Relaxed structures from a DFT study of these cases, among others:
- the reaction 1/2 O2(g) → O(surface) on Ge(111), with one Cl on each top Ge atom, after adsorbing 0.8 O per nm²
- the reaction O(g) → O(surface) on Ge(111), with one Cl on each top Ge atom, after adsorbing 0.8 O per nm²
- the reaction H2O(g) → O(surface) + H2(g) on Ge(111), with one Cl on each top Ge atom, after adsorbing 0.8 O per nm²
- the removal of one surface atom as GeCl(g) on Ge(111), with one Cl on each top Ge atom, after adsorbing 0.8 O per nm²
- the removal of one surface atom as GeO(g) on Ge(111), with one Cl on each top Ge atom, after adsorbing 0.8 O per nm²
- the reaction 1/2 O2(g) → O(surface) on Ge(111), with one Cl on each top Ge atom, after adsorbing 1.6 O per nm²
- the reaction O(g) → O(surface) on Ge(111), with one Cl on each top Ge atom, after adsorbing 1.6 O per nm²
- the reaction H2O(g) → O(surface) + H2(g) on Ge(111), with one Cl on each top Ge atom, after adsorbing 1.6 O per nm²

They can include metastable forms and reference structures, such as a clean host or a free molecule. Learned potentials proposed many of the starting structures, and made any amorphous part.

The surface at one coverage (Cl9Ge54H9O), relaxed in r2SCAN+rVV10 with the first 27 atoms held:
73
Lattice="11.9997 0 0 -5.9999 10.3921 0 0 0 30" pbc="T T F"
H 0 0 2
H 4 0 2
H 8 0 2
H -2 3.464 2
H 2 3.464 2
H 6 3.464 2
H -4 6.928 2
H 0 6.928 2
H 4 6.928 2
Ge 0 0 3.541
Ge 4 0 3.541
Ge 8 0 3.541
Ge -2 3.464 3.541
Ge 2 3.464 3.541
Ge 6 3.464 3.541
Ge -4 6.928 3.541
Ge 0 6.928 3.541
Ge 4 6.928 3.541
Ge 0 2.309 4.357
Ge 4 2.309 4.357
Ge 8 2.309 4.357
Ge -2 5.773 4.357
Ge 2 5.773 4.357
Ge 6 5.773 4.357
Ge -4 9.237 4.357
Ge 0 9.237 4.357
Ge 4 9.237 4.357
Ge -0.005 2.323 6.799
Ge 4.007 2.325 6.799
Ge 8 2.3 6.793
Ge -2.005 5.765 6.792
Ge 2 5.782 6.796
Ge 6.006 5.768 6.792
Ge 0 9.236 6.791
Ge 4 9.236 6.791
Ge -3.999 9.272 6.792
Ge 2.002 1.198 7.64
Ge 5.997 1.151 7.616
Ge 10.002 1.151 7.615
Ge 0.005 4.63 7.628
Ge 3.996 4.633 7.628
Ge 7.999 4.603 7.62
Ge -2.01 8.081 7.578
Ge 2 8.087 7.621
Ge 6.011 8.084 7.579
Ge -1.995 7.993 10.004
Ge 6.003 8.01 10.007
Ge 2.005 0.857 10.081
Ge 5.984 1.118 10.062
Ge 10.006 1.119 10.062
Ge -0.026 4.621 10.08
Ge 4.026 4.639 10.078
Ge 7.995 4.557 10.071
Ge 2 8.069 10.071
Ge -0.017 6.922 10.821
Ge 4.025 6.938 10.821
Ge 8 6.872 10.82
Ge -1.944 10.242 10.826
Ge 5.945 10.262 10.828
Ge 1.996 10.382 10.844
Ge 5.981 3.422 10.859
Ge 10.007 3.422 10.86
Ge 2.005 3.869 11.153
O 2.044 2.135 11.311
Cl 7.999 0.024 12.996
Cl -1.975 3.45 13.011
Cl 5.967 3.45 13.011
Cl 8 6.918 12.971
Cl -0.169 7.115 12.96
Cl 4.169 7.122 12.962
Cl -1.982 10.32 12.972
Cl 5.986 10.342 12.974
Cl 1.998 4.45 13.207

The surface at one coverage (Cl9Ge54H9O2), relaxed in r2SCAN+rVV10 with the first 27 atoms held:
74
Lattice="11.9997 0 0 -5.9999 10.3921 0 0 0 30" pbc="T T F"
H 0 0 2
H 4 0 2
H 8 0 2
H -2 3.464 2
H 2 3.464 2
H 6 3.464 2
H -4 6.928 2
H 0 6.928 2
H 4 6.928 2
Ge 0 0 3.541
Ge 4 0 3.541
Ge 8 0 3.541
Ge -2 3.464 3.541
Ge 2 3.464 3.541
Ge 6 3.464 3.541
Ge -4 6.928 3.541
Ge 0 6.928 3.541
Ge 4 6.928 3.541
Ge 0 2.309 4.357
Ge 4 2.309 4.357
Ge 8 2.309 4.357
Ge -2 5.773 4.357
Ge 2 5.773 4.357
Ge 6 5.773 4.357
Ge -4 9.237 4.357
Ge 0 9.237 4.357
Ge 4 9.237 4.357
Ge 0.005 2.292 6.809
Ge 4 2.292 6.802
Ge 7.996 2.292 6.809
Ge -2 5.781 6.811
Ge 2.009 5.752 6.795
Ge 5.992 5.752 6.795
Ge 4 9.216 6.805
Ge -4.048 9.255 6.763
Ge 0.049 9.255 6.763
Ge -2 8.169 7.45
Ge 10 1.132 7.627
Ge -0.002 4.611 7.599
Ge 4 4.592 7.643
Ge 8.002 4.611 7.599
Ge 1.999 8.054 7.625
Ge 6.001 8.054 7.625
Ge 2.014 1.14 7.659
Ge 5.987 1.14 7.659
O -1.998 8.677 9.168
Ge 0.016 4.516 10.029
Ge 7.985 4.517 10.029
Ge 2.011 1.077 10.123
Ge 5.99 1.078 10.123
Ge 10 1.082 10.079
Ge 4 4.553 10.101
Ge 1.99 8.023 10.076
Ge 6.009 8.023 10.076
Ge -1.999 7.758 10.699
Ge 1.976 3.394 10.834
Ge 6.025 3.395 10.834
Ge 10 3.399 10.828
Ge 4 6.877 10.841
Ge 1.998 10.326 10.872
Ge 6.002 10.326 10.872
Ge 0.143 6.724 10.993
Ge 7.858 6.726 10.993
Ge 4.001 0.332 11.316
O -1.997 9.063 11.878
Cl -2 3.484 12.979
Cl 1.73 3.629 12.961
Cl 6.27 3.63 12.961
Cl 4 6.928 12.994
Cl 1.984 10.354 13.025
Cl 6.017 10.354 13.025
Cl 0.299 6.757 13.138
Cl 7.703 6.758 13.137
Cl 4 1.263 13.239

The surface at one coverage (Cl9Ge54H9O3), relaxed in r2SCAN+rVV10 with the first 27 atoms held:
75
Lattice="11.9997 0 0 -5.9999 10.3921 0 0 0 30" pbc="T T F"
H 0 0 2
H 4 0 2
H 8 0 2
H -2 3.464 2
H 2 3.464 2
H 6 3.464 2
H -4 6.928 2
H 0 6.928 2
H 4 6.928 2
Ge 0 0 3.541
Ge 4 0 3.541
Ge 8 0 3.541
Ge -2 3.464 3.541
Ge 2 3.464 3.541
Ge 6 3.464 3.541
Ge -4 6.928 3.541
Ge 0 6.928 3.541
Ge 4 6.928 3.541
Ge 0 2.309 4.357
Ge 4 2.309 4.357
Ge 8 2.309 4.357
Ge -2 5.773 4.357
Ge 2 5.773 4.357
Ge 6 5.773 4.357
Ge -4 9.237 4.357
Ge 0 9.237 4.357
Ge 4 9.237 4.357
Ge -0.045 2.345 6.814
Ge 3.969 2.309 6.794
Ge 7.984 2.287 6.792
Ge -2.009 5.784 6.798
Ge 2.029 5.788 6.765
Ge 6.025 5.761 6.795
Ge 0.007 9.241 6.789
Ge -3.995 9.263 6.807
Ge 4.036 9.252 6.763
Ge 2.04 8.102 7.533
Ge 9.962 1.131 7.641
Ge 1.95 1.19 7.631
Ge 5.968 1.151 7.601
Ge 4.013 4.62 7.599
Ge 8.016 4.587 7.626
Ge 0.025 4.688 7.568
Ge -1.987 8.093 7.622
Ge 6.016 8.072 7.599
Ge 5.868 1.123 10.044
Ge 0.132 4.539 9.991
Ge 4.072 4.604 10.043
Ge 2.129 7.937 9.954
Ge 6.053 8.087 10.041
Ge 9.685 0.773 10.051
Ge 1.802 1.278 10.081
O -0.788 2.999 10.075
Ge 8.043 4.561 10.074
Ge -2.167 8.256 10.065
O 0.924 6.679 10.395
Ge 3.786 0.142 10.831
Ge 6.031 3.434 10.804
Ge 4.124 6.9 10.822
Ge 7.987 6.881 10.817
Ge 5.866 10.375 10.841
Ge 2.097 3.55 10.915
Ge 1.68 10.11 10.858
Ge 9.665 2.987 10.961
O -1.088 5.35 11.038
Ge -0.568 7.012 11.342
Cl 3.905 0.075 12.983
Cl 5.993 3.46 12.962
Cl -3.93 6.909 12.974
Cl 3.992 6.932 12.971
Cl 1.865 10.304 12.993
Cl 5.944 10.315 12.993
Cl 9.912 3.137 13.083
Cl 2.036 3.55 13.061
Cl -0.061 7.284 13.378

The surface at one coverage (Cl9Ge54H9O9), relaxed in r2SCAN+rVV10 with the first 27 atoms held:
81
Lattice="11.9997 0 0 -5.9999 10.3921 0 0 0 30" pbc="T T F"
H 0 0 2
H 4 0 2
H 8 0 2
H -2 3.464 2
H 2 3.464 2
H 6 3.464 2
H -4 6.928 2
H 0 6.928 2
H 4 6.928 2
Ge 0 0 3.541
Ge 4 0 3.541
Ge 8 0 3.541
Ge -2 3.464 3.541
Ge 2 3.464 3.541
Ge 6 3.464 3.541
Ge -4 6.928 3.541
Ge 0 6.928 3.541
Ge 4 6.928 3.541
Ge 0 2.309 4.357
Ge 4 2.309 4.357
Ge 8 2.309 4.357
Ge -2 5.773 4.357
Ge 2 5.773 4.357
Ge 6 5.773 4.357
Ge -4 9.237 4.357
Ge 0 9.237 4.357
Ge 4 9.237 4.357
Ge -0.006 2.376 6.795
Ge 3.994 2.376 6.795
Ge 7.993 2.376 6.795
Ge -1.996 5.858 6.84
Ge 2.003 5.858 6.84
Ge 6.003 5.858 6.84
Ge -3.999 9.234 6.755
Ge 0.001 9.234 6.755
Ge 4.001 9.234 6.755
Ge 1.992 1.147 7.454
Ge 5.992 1.147 7.454
Ge 9.991 1.147 7.454
Ge 0.004 4.674 7.633
Ge 4.004 4.674 7.633
Ge 8.004 4.674 7.633
Ge -1.998 8.193 7.706
Ge 2.001 8.193 7.706
Ge 6.001 8.193 7.706
O 1.984 0.643 9.155
O 5.984 0.643 9.155
O 9.983 0.643 9.155
Ge 0.034 4.63 10.079
Ge 4.033 4.63 10.079
Ge 8.033 4.63 10.079
Ge -1.991 8.098 10.19
Ge 2.009 8.098 10.19
Ge 6.009 8.098 10.19
Ge 1.853 1.321 10.771
Ge 5.853 1.321 10.771
Ge 9.851 1.321 10.771
Ge 0.008 6.907 10.82
Ge 4.008 6.907 10.82
Ge 8.008 6.908 10.82
Ge -1.96 3.674 11.045
Ge 2.04 3.673 11.045
Ge 6.04 3.674 11.045
O 0.022 1.154 11.134
O 4.022 1.154 11.135
O 8.021 1.154 11.135
O -3.982 10.225 11.753
O 0.017 10.225 11.753
O 4.018 10.226 11.753
Ge -2.134 9.896 11.868
Ge 1.864 9.895 11.869
Ge 5.865 9.896 11.868
Cl -3.976 6.925 12.982
Cl 0.024 6.925 12.982
Cl 4.024 6.925 12.982
Cl -1.973 3.891 13.183
Cl 2.027 3.891 13.183
Cl 6.027 3.891 13.183
Cl -1.977 9.78 13.983
Cl 2.022 9.78 13.983
Cl 6.022 9.78 13.983

The surface at one coverage (Cl9Ge54H9O18), relaxed in r2SCAN+rVV10 with the first 27 atoms held:
90
Lattice="11.9997 0 0 -5.9999 10.3921 0 0 0 30" pbc="T T F"
H 0 0 2
H 4 0 2
H 8 0 2
H -2 3.464 2
H 2 3.464 2
H 6 3.464 2
H -4 6.928 2
H 0 6.928 2
H 4 6.928 2
Ge 0 0 3.541
Ge 4 0 3.541
Ge 8 0 3.541
Ge -2 3.464 3.541
Ge 2 3.464 3.541
Ge 6 3.464 3.541
Ge -4 6.928 3.541
Ge 0 6.928 3.541
Ge 4 6.928 3.541
Ge 0 2.309 4.357
Ge 4 2.309 4.357
Ge 8 2.309 4.357
Ge -2 5.773 4.357
Ge 2 5.773 4.357
Ge 6 5.773 4.357
Ge -4 9.237 4.357
Ge 0 9.237 4.357
Ge 4 9.237 4.357
Ge 3.982 2.302 6.722
Ge 5.982 5.766 6.722
Ge -4.018 9.23 6.722
Ge 0.018 2.311 6.837
Ge 7.948 2.308 6.822
Ge -2.051 5.772 6.822
Ge 2.019 5.776 6.837
Ge -0.051 9.235 6.822
Ge 4.017 9.24 6.837
Ge 2.044 1.112 7.612
Ge 5.936 1.15 7.632
Ge 9.981 1.182 7.588
Ge -0.017 4.646 7.585
Ge 4.045 4.576 7.612
Ge 7.937 4.615 7.632
Ge 6.044 8.041 7.611
Ge -2.064 8.079 7.632
Ge 1.982 8.11 7.588
Ge 2.863 0.66 9.903
Ge 5.137 1.678 9.91
Ge 4.866 4.123 9.903
Ge 7.138 5.144 9.909
Ge 6.863 7.589 9.902
Ge -2.863 8.607 9.91
Ge 10.115 1.375 10.001
Ge 0.123 4.836 9.998
Ge 2.114 8.297 10.001
O -1.278 3.134 10.249
O 0.73 6.595 10.247
O 2.723 10.056 10.248
O 11.496 0.444 10.605
O 1.5 3.902 10.604
O 3.497 7.365 10.604
O 8.844 1.902 11.176
O -1.144 5.371 11.178
O 0.845 8.828 11.177
O 6.126 1.15 11.277
O 8.133 4.625 11.277
O -1.873 8.076 11.276
Ge 7.718 0.476 11.518
Ge 1.009 0.787 11.467
Ge -2.277 3.95 11.519
Ge 3.012 4.247 11.467
Ge -0.282 7.401 11.518
Ge 5.008 7.712 11.466
O 3.282 2.807 12.49
O 5.28 6.272 12.489
O -4.721 9.737 12.489
O 0.706 1.981 12.734
O 2.705 5.442 12.734
O 4.703 8.907 12.732
Cl 7.957 0.102 13.572
Cl -2.041 3.571 13.572
Cl -0.042 7.032 13.573
Ge 2.108 2.378 13.73
Ge 4.107 5.843 13.73
Ge 6.105 9.307 13.728
Cl 3.035 0.788 14.777
Cl 5.037 4.254 14.777
Cl 7.035 7.719 14.776
Cl 11.419 0.335 15.129
Cl 1.423 3.798 15.132
Cl 3.421 7.262 15.13

The surface at one coverage (Cl9Ge54H9O27), relaxed in r2SCAN+rVV10 with the first 27 atoms held:
99
Lattice="11.9997 0 0 -5.9999 10.3921 0 0 0 30" pbc="T T F"
H 0 0 2
H 4 0 2
H 8 0 2
H -2 3.464 2
H 2 3.464 2
H 6 3.464 2
H -4 6.928 2
H 0 6.928 2
H 4 6.928 2
Ge 0 0 3.541
Ge 4 0 3.541
Ge 8 0 3.541
Ge -2 3.464 3.541
Ge 2 3.464 3.541
Ge 6 3.464 3.541
Ge -4 6.928 3.541
Ge 0 6.928 3.541
Ge 4 6.928 3.541
Ge 0 2.309 4.357
Ge 4 2.309 4.357
Ge 8 2.309 4.357
Ge -2 5.773 4.357
Ge 2 5.773 4.357
Ge 6 5.773 4.357
Ge -4 9.237 4.357
Ge 0 9.237 4.357
Ge 4 9.237 4.357
Ge 0.005 9.222 6.747
Ge 4.02 2.296 6.779
Ge 8.043 2.316 6.798
Ge 0.029 2.481 6.804
Ge -1.859 5.658 6.845
Ge 1.839 5.708 6.844
Ge 5.985 5.764 6.765
Ge -4.002 9.236 6.765
Ge 4.019 9.243 6.835
Ge 6.055 1.136 7.492
Ge 10.08 1.192 7.54
Ge 3.941 4.627 7.488
Ge 8.006 4.634 7.539
Ge -1.999 8.031 7.483
Ge 1.979 1.168 7.558
Ge 1.981 8.076 7.571
Ge 6.033 8.061 7.635
Ge 0.013 4.595 8.15
O 1.586 8.411 9.304
Ge 5.586 1.185 9.837
Ge 4.39 4.306 9.836
Ge -2.14 8.714 9.811
O 4.197 0.07 9.941
Ge 10.37 0.964 9.939
Ge 7.502 5.003 9.89
Ge 1.685 0.642 9.959
Ge 6.737 7.933 10.028
O -0.039 0.174 10.137
O 8.037 6.696 10.146
O 5.779 5.373 10.197
O -3.908 9.21 10.237
O 4.965 2.73 10.325
Ge 2.485 8.695 10.768
O 3.332 10.223 10.762
O 10.526 2.445 10.888
O 3.113 4.47 10.999
O 3.664 7.415 10.983
O 6.783 0.852 11.069
O 7.988 3.828 11.112
O -1.699 5.235 11.109
O 0.879 6.222 11.207
O -1.343 8.04 11.2
O 2.183 1.511 11.389
Ge 9.643 3.715 11.68
Ge -0.746 6.523 11.794
Ge 5.177 7.7 11.885
Ge 1.933 5.121 12.053
O 1.388 8.774 12.133
O 0.932 3.782 12.618
Ge 0.76 10.352 12.569
Ge 1.393 2.109 12.829
O 5.498 6.314 12.932
O 4.745 9.019 12.986
O -0.039 1.169 13.176
O 2.664 5.931 13.411
Cl -1.182 10.279 13.377
Cl -4.237 8.964 13.733
Cl 9.706 3.598 13.775
Cl -0.765 6.665 13.897
Ge 5.882 9.974 13.896
Cl 8.042 0.8 14.012
O 4.52 3.838 13.967
Ge 4.301 5.584 13.951
O 2.438 1.88 14.213
Ge 3.528 2.913 15.091
O 4.375 6.192 15.595
Cl 5.253 10.131 15.895
O 2.574 4.041 16.05
Cl 4.717 1.742 16.367
Ge 3.167 5.56 16.711
Cl 1.528 6.869 16.894
Cl 4.101 5.272 18.578
